Calculated properties

formula & symmetry & case & theory & remark & mean electron mass [m_e] \\
\hline
In2GaAl3As6 & Cm & -1% biaxial strain in the (010) plane & PBE & - & 0.05 \\
HfBaO2S & P4/mmm & on the lattice of PbHfO2S & PBE & - & 0.39 \\
TiSi2O6 & C2 & -2% biaxial strain in the (001) plane & PBE & doubtful & 6.35 \\
MgCdZn2O4 & Cm & - & PBEsol & - & 0.16 \\
Pb2SbBr & P3m1 & - & WC & - & 0.37 \\
TiLa2MgO6 & P21/c & at 12 GPa & PBE & - & 1.93 \\
ordered Sn0.2Ge0.8Se0.2Te0.8 & Cm & -2% biaxial strain in the (100) plane & LDA & doubtful: the gap is so narrow that the bands may be inverted & 0.22 \\
Hf3Si3N8 & Pm & - & PBEsol & doubtful & 0.54 \\
Cs3BrI2 & P4/mmm & - & LDA & - & 0.28 \\
Na4Br3Cl & Pm-3m & - & LDA & - & 0.31 \\
Mg2Hg3Se5 & Imm2 & - & PBEsol & doubtful: the gap is so narrow that the bands may be inverted & 0.04 \\
TaLuN2F2 & P-4m2 & - & rSCAN & - & 0.82 \\